First-principles data

## GaV(1 0 1) surface [P4/mmm], outermost layer GaV, subsurface GaV
DFT-r2SCAN results
V surface-atom displacement along the outward normal, referenced to the slab center: -0.14 angstrom
Ga surface-atom displacement along the outward normal, referenced to the slab center: 0.20 angstrom